Calculated properties

Within r2SCAN on r2SCAN+rVV10 geometries, a Pbcn ZrO₂ (100) slab in vacuum (6 cation layers) (each surface loses 1 O per 29 Å² cell and gains 2 F per O lost, hkl referred to a 5.0 × 5.6 × 5.2 Å cell) (remark: not checked against measurements; the Pbcn crystal isn't quite a minimum; the bare film is only metastable) is found to have a reaction energy relative to the bare film per O replaced by 2 F, consuming HF and releasing H₂O (negative if favorable) of -3.065 eV. Within LDA on r2SCAN+rVV10 geometries, a free-standing (011) film of 8 cation layers cut from polar orthorhombic (Pca21) HfO2 (polar axis c, at +1.5% biaxial strain, with 1 × (OH⁻ added on the positive face and H⁺ added on the negative face) per 38 Å² cell) (remark: not checked against measurements; the bare film is only metastable) is found to have a H₂O uptake energy of the bare film, normalised to the number of charge pairs placed on its faces (negative if favourable) of -2.837 eV. Within r2SCAN on r2SCAN+rVV10 geometries, a freestanding (001)-oriented film of θ-phase Al₂O₃ (C2/m, 6 cation layers thick) (planes indexed in a 11.8 × 2.9 × 5.6 Å lattice, (2×1) surface mesh, loading of 1 H₂O/34 Å² on each face) (remark: the same calculation in r2SCAN+rVV10 missed its lab check) is found to have a reaction energy per H₂O taken up by the bare film (negative if exothermic) of -2.652 eV. Within LDA on r2SCAN+rVV10 geometries, a substrate-free Hf₀.₅Zr₀.₅O₂ film 6 cation layers thick, cut parallel to the (110) plane of the tetragonal P42/nmc crystal (hkl for a, b, c = 3.6, 3.6, 5.2 Å, Hf and Zr on alternating planes, 1 units of 3 O exchanged for 2 N on each face, per 26 Å² cell) (remark: not checked against measurements; the bare film is only metastable; it may have no barrier to the lower form; only metastable) is found to have an energy of the substituted film plus released H₂O minus that of the bare film plus consumed NH₃, per 3 O replaced by 2 N of 4.860 eV. a freestanding (0001)-oriented film of wurtzite AlN (P63mc, 6 cation layers thick) (2×2 cell, with 1 × (Cl⁻ added on the positive face and H⁺ added on the negative face) per 33 Å² cell, faces named by its polarization as cut) was studied in LDA on r2SCAN+rVV10 geometries (remark: not checked against measurements; the film left that phase as it relaxed, and what it became depends on the search; the bare film is only metastable), where its HCl uptake energy of the bare film, normalised to the number of charge pairs placed on its faces (negative if favourable) equals -8.426 eV. Within r2SCAN on r2SCAN+rVV10 geometries, a freestanding (0001)-oriented film of wurtzite ZnO (P63mc, 6 cation layers thick) (2×2 slab, positive and negative faces covered with OH⁻ and H⁺, respectively, at 2 per 36 Å² each) (remark: not checked against measurements; the bare film is only metastable) is found to have a H₂O uptake energy of the bare film, normalised to the number of charge pairs placed on its faces (negative if favourable) of -3.070 eV. Within one-shot HSE06 on r2SCAN+rVV10 orbitals and geometries, a free-standing (110) film of 10 cation layers cut from rock salt (Fm-3m) GaN (2×2 cell, with 3 H2O taken up on each face per 50 Å² cell) (remark: the same calculation in r2SCAN+rVV10 missed its lab check; the film's outer layers changed phase; the bare film is only metastable) is found to have a reaction energy per H₂O taken up by the bare film (negative if exothermic) of -3.672 eV.